When the V_{Al}-Y_{Al} associate in AlN (-2 charge state, S = 1/2, symmetry close to Cs) is calculated with DD-PBE0 on HSE06 geometries, the total aluminum spin population is 0.00 electrons, the total nitrogen spin population is 1.00 electrons and the total yttrium spin population is 0.00 electrons.

When Hf on Al's site next to Zr on Al's site in α-Al2O3 (R-3c) (charge -1, spin 1/2, about C1 symmetry) is calculated with HSE06 hybrid DFT, the total aluminum spin population is 0.04 electrons, the total hafnium spin population is 0.27 electrons, the total oxygen spin population is 0.31 electrons and the total zirconium spin population is 0.38 electrons.